Calculated properties

According to PBEsol, the band of the bend of OH bonded to Hf (one mode per cell) at the reacting site before the step O-H* + WF6 → O-WF5* + HF on hydroxylated monoclinic HfO2(-111), with 2.3 terminal OH and 2.3 bridging OH per nm² (1.3 nm² cell) (remark: not checked against measurements; rough, from few k-points) has an IR band intensity per simulation cell (sum over both field directions parallel to the surface) of 74 km/mol.
According to PBEsol ΔSCF on r²SCAN+rVV10 geometries, an I atom (bonded to Si, and to Ir of the surface) of intact adsorbed SiH2I2 on Ir(111)-(2×2) with 0.25 ML of O in fcc sites (θ = 0.98 nm⁻²) (remark: not checked against measurements; at best metastable, as a reacted form is lower) has a ΔBE(I 3d5/2) vs. I bonded to Si in SiH2I2(g) (adsorbate-free surface work function Φ added) of -1.43 eV.
According to scalar-relativistic ωB97M-V, a neutral Li atom interacting with a neutral Cs atom in vacuum (lowest state found, referenced to the free atoms) (remark: not checked against measurements) has an interaction energy at a separation of 1.4 Å of 13.21 eV, an interaction energy at a separation of 1.5 Å of 9.565 eV, an interaction energy at a separation of 1.6 Å of 6.962 eV, an interaction energy at a separation of 1.8 Å of 3.798 eV, an interaction energy at a separation of 2 Å of 2.161 eV and an interaction energy at a separation of 2.2 Å of 1.218 eV.
According to ωB97M-V/SMD//B3LYP-D4 with 12 explicit outer waters, aqueous C7H6O3 (singlet, protonated at carboxyl O and phenolic O; ligand, in any protonation state: salicylate) has a mean net charge of the outer water shell from IAO population analysis of -0.01 e.